1. B11 AuTi, +3% biaxial strain in the (110) plane: r2SCAN+rVV10 average DOS within approximately ±0.2 eV of the Fermi level 0.518 states/eV per atom, Fermi-surface average of v_F 4.194 10⁵ m/s
2. TlInSe [C2/m], +1.5% biaxial strain in the (001) plane: DFT (PBEsol) average DOS within approximately ±0.2 eV of the Fermi level 0.247 states/eV per atom, energy relative to the unstrained structure 0.737 meV/atom, average in-plane normal stress (+ tensile, − compressive) 0.357 GPa
3. Ba4Pt2AuZn [P-6m2]: r2SCAN+SOC average DOS within approximately ±0.2 eV of the Fermi level 0.696 states/eV per atom
4. VNb3C2N2 [P3m1]: HSE12+SOC average DOS within approximately ±0.2 eV of the Fermi level 0.405 states/eV per atom
5. γ-N₃Nb₄ [I4/mmm]: MS-B86bl average DOS within approximately ±0.2 eV of the Fermi level 0.393 states/eV per atom
6. Al₂CoMnNi₂Ti₂ [P4̄m2], on the lattice of Ti2MnRh2CoAl2: HISS average DOS within approximately ±0.2 eV of the Fermi level 0.344 states/eV per atom
7. C₄WZr₄ [I4/m]: HSE12s average DOS within approximately ±0.2 eV of the Fermi level 0.345 states/eV per atom, modulus of rigidity (Hill average) 156.6 GPa, Young's modulus (Voigt–Reuss–Hill average) 380.7 GPa, elastic stiffness coefficient c11 473.2 GPa, elastic stiffness coefficient c12 111.1 GPa, elastic stiffness coefficient c13 103.0 GPa
8. Ta3Rh5 [Cmmm], +1.2% biaxial strain in the (010) plane: DFT (PBEsol) average DOS within approximately ±0.2 eV of the Fermi level 0.866 states/eV per atom, energy relative to the unstrained structure 4.926 meV/atom, average in-plane normal stress (+ tensile, − compressive) 4.283 GPa
9. Bi₃GaSnZn [Imm2], on the lattice of ZnGaSnSb3: BEEF-vdW average DOS within approximately ±0.2 eV of the Fermi level 0.132 states/eV per atom
10. BiNiSn [R3̄m]: r2SCAN+D3(BJ) average DOS within approximately ±0.2 eV of the Fermi level 0.330 states/eV per atom
11. BaH₆Mo [R3̄m]: DFT (PBEsol) average DOS within approximately ±0.2 eV of the Fermi level 0.193 states/eV per atom, electron spin polarization in an energy window around E_F -8.90 %, highest spin magnetic moment among all atomic sites 1.983 μB
12. vanadium(II) sulfide [Pnma], -2.4% biaxial strain in the (010) plane, other dimensions held: MGGAC average DOS within approximately ±0.2 eV of the Fermi level 0.801 states/eV per atom